r2SCAN on r2SCAN+rVV10 geometries predicts that a surface Rh atom (bonded to 9 Rh, and to O of the adsorbate; 0.1 Å above the adsorbate-free surface's top heavy atom) beside the adsorbed product of the step MoO2Cl* → MoO2* + Cl* (earlier: MoO2Cl2 dissociates at its bond to Cl) on clean (111) surface of rhodium (coverage 1.01 × 10¹⁴ cm⁻²) (remark: the product may have lower forms) has a net Bader charge of the rhodium atom in the ground state of 0.16 e and a Bader atomic charge q(Rh) in the core-hole final state, hole charge counted of 0.02 e.